First-principles data

clean Ru(0001) surface, one impact of a neutral 25 eV Kr atom, incidence along the surface normal, lateral distance 0.77 Å to an Ru atom at the top and 1.30 Å to an Ru atom 2.0 Å below the top, slab temperature 0 K; r²SCAN molecular dynamics (remark: one trajectory, not a mean); kinetic energy of the atoms that stay (at the run's end, after 580 fs): 4.83 eV; gain in potential energy (at the run's end, after 580 fs): 5.72 eV; energy carried off by the damping that stands for the surrounding solid (at the run's end, after 580 fs): 9.51 eV
amorphous SrTiO$_{3}$ network, reaction Sr-O + H2 → Sr-H + H-O of one molecule with one Sr-O bond, one 2.55 Å bond, chosen for its low-lying saddle point, between the attacked Sr (bonded to 8 O) and the leaving O (bonded to 2 Ti and 2 Sr, at 99°, 118° and 155° to the bond); rev-vdW-DF2 on r²SCAN+rVV10 geometries (remark: the same calculation in r2SCAN+rVV10 missed its lab check on reaction energies; a learned potential made the glass; other bonds change too; the search is unsure in glasses with a metal; reducing the cations instead may be far more favourable; the attacked bond doesn't fully break); reaction energy (from the free gas and the empty glass, negative if favourable): 0.41 eV
hydroxylated bixbyite In2O3(111), with 3.4 bridging OH per nm², reaction O-H* + InMe2(OiPr) → O-InMe(OiPr)* + CH4 (first ligand exchange), 1.78 nm² cell; transition-state theory on ωB97M-V//r²SCAN+rVV10 (remark: r2SCAN+rVV10 missed its lab check on barriers); log10 of the rate constant of crossing the barrier in s⁻¹ (from the adsorbed state, 100 °C): -9.2; log10 of the rate constant of crossing the barrier in s⁻¹ (from the adsorbed state, 200 °C): -4.4; log10 of the rate constant of crossing the barrier in s⁻¹ (from the adsorbed state, 300 °C): -1.3; log10 of the rate constant of crossing the barrier in s⁻¹ (from the adsorbed state, 400 °C): 0.9
the aqueous cleavage of the B-O bond of B(OH)2-OSi(OH)3 (a cluster model of borosilicate glass) by F⁻, 4 further explicit waters, etchant at 1 mol/L, associative path; PBE0-D3(BJ)/SMD//B3LYP-D4 (remark: this method missed its lab check); Gibbs energy of the reactant complex relative to the separated reactants (25 °C): -0.2 kJ/mol; Gibbs energy of the first transition state relative to the separated reactants (B-F forms, 25 °C): 20.9 kJ/mol; Gibbs energy of the intermediate relative to the separated reactants (adduct, 25 °C): -11.8 kJ/mol; Gibbs energy of the second transition state relative to the separated reactants (B-O breaks, 25 °C): 52.2 kJ/mol; Gibbs energy of the product complex relative to the separated reactants (25 °C): -1.6 kJ/mol
gas-phase ligand exchange Rh(hfac)(CO)2 + Zn(C2H5)2 → Rh(C2H5)(CO)2 + Zn(C2H5)(hfac), hfac: hexafluoroacetylacetonate; ωB97M-V//ωB97X-D3(BJ) (remark: not checked against measurements); activation enthalpy at 298 K (from separated reactants, singlet path): 13.0 kJ/mol
aqueous-phase H$_{2}$O$_{2}$ oxidation of the SiH$_{2}$(SiH$_{3}$)-SiH$_{3}$ cluster model of Si at its Si-Si bond, with 2 extra water molecules treated explicitly, 1 mol L⁻¹ etchant, oxidation via a multistep mechanism; DLPNO-CCSD(T)/CBS//B3LYP-D4 plus ωB97M-V/SMD solvation (remark: this method missed its lab check); Gibbs energy of the reactant complex relative to the separated reactants (25 °C): 26.6 kJ/mol; Gibbs energy of the first transition state relative to the separated reactants (Si-O forms, 25 °C): 129.1 kJ/mol; Gibbs energy of the intermediate relative to the separated reactants (with the bond whole, 25 °C): 122.2 kJ/mol; Gibbs energy of the second transition state relative to the separated reactants (Si-O forms, Si-Si breaks and O-O breaks, 25 °C): 124.1 kJ/mol; Gibbs energy of the product complex relative to the separated reactants (25 °C): -473.5 kJ/mol
bulk crystalline CaF$_{2}$ [Fm-3m], etch reaction CaF2(s) + 2 HBr(g) → CaBr2(g) + 2 HF(g); r²SCAN+rVV10; overall reaction energy per atom removed: 3.96 eV
a-InGaZnO$_{4}$ at a low density of 5.53 g/cm³, O atom (bonded to 2 In and 1 Zn; 3.16 Å from the defect) at an O vacancy holding one H (charge -1; as H on metal; the missing O was bonded to 3 In and 1 Zn; nearest metals Zn at 2.1 Å, In at 2.3 Å, In at 2.5 Å, In at 2.5 Å and In at 2.8 Å); LAK on r²SCAN geometries (remark: such values missed their lab check; a learned potential made the glass; it may ionize in a larger cell; metals trap two of the electrons, and in HSE06 such forms are almost never as stable as charge +1); quadrupole coupling C_Q of ¹⁷O: 4.59 MHz